First-principles data

V_O+H complex in a-GaZnO with Ga:Zn = 2:1, charge -1, H coordinated by Ga at 1.63 Å and Zn at 1.75 Å, nearest-neighbour O of H at 2.62 Å by DFT-r2SCAN (remark: a learned potential made the glass; this method's wavenumbers just missed their lab check) → highest harmonic vibrational frequency of H 1699 cm-1, net atomic charge of H from Bader analysis -0.42 e
substitutional H on an O site (H_O) in amorphous InGaZnO4 quenched at 3 K/ps, charge -1, H coordinated by Zn at 1.82 Å and In at 1.93 Å, nearest-neighbour O of H at 2.53 Å by DFT-r2SCAN (remark: a learned potential made the glass; this method's wavenumbers just missed their lab check) → highest harmonic vibrational frequency of H 1211 cm-1, net atomic charge of H from Bader analysis -0.48 e
V_O+H complex in a-InZnO with In:Zn = 1:3, two H–Zn bonds (1.58 Å, 2.07 Å), first O neighbour of H at 2.47 Å, defect in the -1 charge state by DFT-r2SCAN (remark: a learned potential made the glass; this method's wavenumbers just missed their lab check) → highest harmonic vibrational frequency of H 1674 cm-1, net atomic charge of H from Bader analysis -0.42 e
interstitial H in amorphous In-Ga-Zn-O with an In:Ga:Zn atomic ratio of 1:2:1, charge -1, with H bonded to Zn at 1.68 Å, Ga at 1.86 Å, Zn at 2.00 Å, and 2.49 Å from the nearest O by DFT-r2SCAN (remark: a learned potential made the glass; this method's wavenumbers just missed their lab check) → highest harmonic vibrational frequency of H 1424 cm-1, net atomic charge of H from Bader analysis -0.48 e
an O vacancy holding one H in amorphous In-Ga oxide (In:Ga = 3:1), charge -1, with H bonded to Ga at 1.88 Å, In at 1.92 Å, In at 2.25 Å, and 2.47 Å from the nearest O by DFT-r2SCAN (remark: a learned potential made the glass; this method's wavenumbers just missed their lab check) → highest harmonic vibrational frequency of H 1361 cm-1, net atomic charge of H from Bader analysis -0.49 e
interstitial hydrogen in amorphous Ga2O3, two H–Ga bonds (1.72 Å, 1.75 Å), first O neighbour of H at 2.35 Å, defect in the -1 charge state by DFT-r2SCAN (remark: a learned potential made the glass; this method's wavenumbers just missed their lab check) → highest harmonic vibrational frequency of H 1493 cm-1, net atomic charge of H from Bader analysis -0.50 e
V_O+H complex in a-InZnO with In:Zn = 1:5, two H–In bonds (1.82 Å, 2.29 Å), first O neighbour of H at 2.79 Å, defect in the +1 charge state by DFT-r2SCAN (remark: a learned potential made the glass; this method's wavenumbers just missed their lab check) → highest harmonic vibrational frequency of H 1365 cm-1, net atomic charge of H from Bader analysis -0.43 e
O vacancy occupied by a single H atom in amorphous In-Ga-Zn-O (In:Ga:Zn = 5:1:6), charge +1, H coordinated by Zn at 1.69 Å and In at 1.95 Å, nearest-neighbour O of H at 2.52 Å by DFT-r2SCAN (remark: a learned potential made the glass; this method's wavenumbers just missed their lab check) → highest harmonic vibrational frequency of H 1280 cm-1, net atomic charge of H from Bader analysis -0.43 e
V_O+H complex in a-InZnO with In:Zn = 1:1, two H–In bonds (1.95 Å, 2.07 Å), first O neighbour of H at 2.81 Å, defect in the -1 charge state by DFT-r2SCAN (remark: a learned potential made the glass; this method's wavenumbers just missed their lab check) → highest harmonic vibrational frequency of H 1171 cm-1, net atomic charge of H from Bader analysis -0.49 e
an O vacancy holding one H in amorphous Ga-Zn oxide (Ga:Zn = 5:1), charge +1, with H bonded to Ga at 1.70 Å, Ga at 1.74 Å, and 2.65 Å from the nearest O by DFT-r2SCAN (remark: a learned potential made the glass; this method's wavenumbers just missed their lab check) → highest harmonic vibrational frequency of H 1571 cm-1, net atomic charge of H from Bader analysis -0.49 e
O vacancy occupied by a single H atom in amorphous In-Ga-Zn-O (In:Ga:Zn = 2:1:3), charge +1, H coordinated by Ga at 1.58 Å and Zn at 2.05 Å, nearest-neighbour O of H at 2.40 Å by DFT-r2SCAN (remark: a learned potential made the glass; this method's wavenumbers just missed their lab check) → highest harmonic vibrational frequency of H 1776 cm-1, net atomic charge of H from Bader analysis -0.45 e
V_O+H complex in a-InGaO with In:Ga = 1:5, two H–Ga bonds (1.58 Å, 2.19 Å), first O neighbour of H at 2.62 Å, defect in the -1 charge state by DFT-r2SCAN (remark: a learned potential made the glass; this method's wavenumbers just missed their lab check) → highest harmonic vibrational frequency of H 1771 cm-1, net atomic charge of H from Bader analysis -0.45 e
V_O+H complex in a-GaZnO with Ga:Zn = 1:1, two H–Ga bonds (1.56 Å, 1.99 Å), first O neighbour of H at 2.52 Å, defect in the -1 charge state by DFT-r2SCAN (remark: a learned potential made the glass; this method's wavenumbers just missed their lab check) → highest harmonic vibrational frequency of H 1856 cm-1, net atomic charge of H from Bader analysis -0.41 e
interstitial H in amorphous In-Ga-Zn oxide (In:Ga:Zn = 2:1:2), charge -1, with H bonded to In at 1.83 Å, In at 2.22 Å, and 2.49 Å from the nearest O by DFT-r2SCAN (remark: a learned potential made the glass; this method's wavenumbers just missed their lab check) → highest harmonic vibrational frequency of H 1446 cm-1, net atomic charge of H from Bader analysis -0.45 e
V_O+H complex in a-InWO with In:W = 14:1, two H–In bonds (1.96 Å, 2.00 Å), first O neighbour of H at 2.59 Å, defect in the +1 charge state by DFT-r2SCAN (remark: a learned potential made the glass; this method's wavenumbers just missed their lab check) → highest harmonic vibrational frequency of H 1095 cm-1, net atomic charge of H from Bader analysis -0.44 e
interstitial H in amorphous In-Ga-Zn-O with an In:Ga:Zn atomic ratio of 2:2:1, two H–In bonds (1.89 Å, 1.91 Å), first O neighbour of H at 2.62 Å, defect in the -1 charge state by DFT-r2SCAN (remark: a learned potential made the glass; this method's wavenumbers just missed their lab check) → highest harmonic vibrational frequency of H 1560 cm-1, net atomic charge of H from Bader analysis -0.48 e
V_O+H complex in a-InZnO with In:Zn = 5:1, two H–In bonds (1.78 Å, 2.20 Å), first O neighbour of H at 2.59 Å, defect in the +1 charge state by DFT-r2SCAN (remark: a learned potential made the glass; this method's wavenumbers just missed their lab check) → highest harmonic vibrational frequency of H 1560 cm-1, net atomic charge of H from Bader analysis -0.42 e
O vacancy occupied by a single H atom in amorphous In-Ga-Zn-O (In:Ga:Zn = 3:2:1), charge -1, H coordinated by Ga at 1.60 Å and Zn at 2.24 Å, nearest-neighbour O of H at 2.53 Å by DFT-r2SCAN (remark: a learned potential made the glass; this method's wavenumbers just missed their lab check) → highest harmonic vibrational frequency of H 1691 cm-1, net atomic charge of H from Bader analysis -0.45 e
O vacancy occupied by a single H atom in amorphous In-Ga-Zn-O (In:Ga:Zn = 1:1:4), charge +1, H coordinated by Ga at 1.71 Å and Zn at 1.74 Å, nearest-neighbour O of H at 2.79 Å by DFT-r2SCAN (remark: a learned potential made the glass; this method's wavenumbers just missed their lab check) → highest harmonic vibrational frequency of H 1370 cm-1, net atomic charge of H from Bader analysis -0.45 e
interstitial hydrogen in amorphous In2O3, two H–In bonds (1.87 Å, 1.98 Å), first O neighbour of H at 2.66 Å, defect in the -1 charge state by DFT-r2SCAN (remark: a learned potential made the glass; this method's wavenumbers just missed their lab check) → highest harmonic vibrational frequency of H 1489 cm-1, net atomic charge of H from Bader analysis -0.48 e
H interstitial in an amorphous In-Zn mixed oxide (In:Zn = 2:1 by moles of metal), charge -1, H coordinated by In at 1.81 Å and Zn at 2.19 Å, nearest-neighbour O of H at 2.47 Å by DFT-r2SCAN (remark: a learned potential made the glass; this method's wavenumbers just missed their lab check) → highest harmonic vibrational frequency of H 1539 cm-1, net atomic charge of H from Bader analysis -0.45 e
an O vacancy holding one H in amorphous In-Ga-Zn oxide (In:Ga:Zn = 1:4:1), charge -1, with H bonded to Ga at 1.56 Å, and 2.45 Å from the nearest O by DFT-r2SCAN (remark: a learned potential made the glass; this method's wavenumbers just missed their lab check) → highest harmonic vibrational frequency of H 1918 cm-1, net atomic charge of H from Bader analysis -0.44 e
O vacancy occupied by a single H atom in amorphous In-Ga-Zn-O (In:Ga:Zn = 1:3:2), charge +1, H coordinated by Ga at 1.71 Å and In at 2.00 Å, nearest-neighbour O of H at 2.52 Å by DFT-r2SCAN (remark: a learned potential made the glass; this method's wavenumbers just missed their lab check) → highest harmonic vibrational frequency of H 1441 cm-1, net atomic charge of H from Bader analysis -0.48 e
interstitial H in amorphous In-Ga-Zn-O with an In:Ga:Zn atomic ratio of 1:3:6, two H–Zn bonds (1.65 Å, 1.70 Å), first O neighbour of H at 2.32 Å, defect in the -1 charge state by DFT-r2SCAN (remark: a learned potential made the glass; this method's wavenumbers just missed their lab check) → highest harmonic vibrational frequency of H 1447 cm-1, net atomic charge of H from Bader analysis -0.40 e